Calculated properties

the clean monoclinic HfO2(-111) surface after O-to-S exchange at 0.8 sites per nm² (lateral cell area of 1.31 nm²) was studied in r²SCAN+rVV10, where its shift of the vacuum level from the unmodified surface (against the potential deep in the slab) equals 0.25 eV.